First-principles data

half-Heusler ZrPtSn, +3% [001] uniaxial strain, lateral dimensions fixed | DSH | calculated Eg (direct): 1.674 eV
trigonal Mo2ZrCN2 in P3m1, trigonal | PBEsol (remark: without LO-TO splitting) | highest optical phonon frequency at Γ: 660 cm^-1
KLiZnSe2 in I-4m2 | PBE0 | calculated Eg (direct): 3.564 eV
monoclinic GaSb2BP4 in Pm, monoclinic | GW (G0W0 from HSE06) | calculated Eg (direct): 1.692 eV
hcp Ru, uniaxial strain ε = +1% along [1-100] | EAM (force field) | E_strain: 1.924 meV/atom | uniaxial stress (tension positive): 4.283 GPa
orthorhombic Ag2B in Pnnm, orthorhombic | r2SCAN (remark: doubtful: it relaxed to a cell whose proportions differ from the given one's by over 8%; without LO-TO splitting) | highest optical phonon frequency at Γ: 474 cm^-1
orthorhombic LaYMo2N6 in Amm2, orthorhombic | r2SCAN (remark: doubtful) | orientationally averaged effective hole mass (harmonic average): 1.284 m0
hexagonal CrAs2 in P63/mmc, hexagonal | PBEsol | second-order elastic constant C44: 61.91 GPa | Hill-averaged Poisson ratio: 0.311 | vL (polycrystal): 5.104 km s⁻¹ | aggregate shear-wave velocity VS: 2.674 km s⁻¹ | elastic Debye temperature θD: 348.4 K
hexagonal HfPd2Al in P63/mmc, hexagonal | M06-SX | average DOS within approximately ±0.4 eV of the Fermi level: 0.352 states/eV per atom
rhombohedral ordered Al0.5Ga0.5N in R3m, rhombohedral, (0001) in-plane biaxial strain of -1.6% | PBEsol | V/N: 10.7 Å³/atom
orthorhombic Sc2Rh2Zn in Immm, orthorhombic | PBEsol | ρ(300 K): 21.7 uOhm cm
trigonal TaWV2S8 in P3m1, trigonal | LDA | magnetic moment: 0.00 Bohr magnetons per atom
tetragonal TiRu2Al3 in P4/mmm, tetragonal | rSCAN | V/N: 14.3 Å³/atom
SbTe5 in P2/m, +1% biaxial strain in the (001) plane | PET-OMAD-S (machine-learned potential) | V/N: 31.4 Å³/atom
orthorhombic AgCOBr in Pmn21, orthorhombic | HSE06+D3 | density ρ: 3.805 g/cm³ | mean nearest-neighbour (NN) spacing: 1.766 Å | unit-cell edge length a: 4.247 Å | cell length b: 8.720 Å | lattice constant c: 5.086 Å | avg. 1NN shell distance (Ag site): 2.106 Å
BaMg2PAs in P3m1 | M08-HX | calculated Eg (direct): 4.266 eV